GaN (P63mc), cleavage through a sheet of In on Ga sites in the (10-10) plane, wurtzite structure, 1.51 In per nm² or 1 per 4 primitive cells of the plane, neutral cell, cut between atomic planes 1.84 Å apart, with Ga and N outermost on both sides
functional: PBEsol on rescaled r2SCAN geometries
remark: not checked against measurements
relaxed ΔW$_{sep}$ per In atom (bulk-to-surface E$_{seg}$, negative if embrittling): -0.20 eV
relative change in relaxed W$_{sep}$ vs. the pure crystal: -1.4 %
relaxed W$_{sep}$ (total for the two surfaces): 3.50 J/m2